First-principles data

At the SevenNet-l3i5 (machine-learned potential) level, a (100)-oriented β-molybdenum digermanide surface (4.9-Å-thick slab) shows a specific surface energy of 1.2 J m⁻².

According to HSE, a (11-20)-oriented hexagonal ScFrSe2 surface in P6_3/mmc (4.0-Å-thick slab) has a specific surface energy of 0.2 J m⁻².